First-principles data

At the GGA-PBEsol level, Sr2TaSnO6 (P4/mmm) shows a density ρ of 6.915 g cm⁻³, a mean distance to the closest neighbouring atom of 2.181 angstrom, an a-axis lattice constant of 4.085 angstrom, a c of 8.215 angstrom and a mean distance between the tantalum site and the 6 closest atoms of 2.014 angstrom.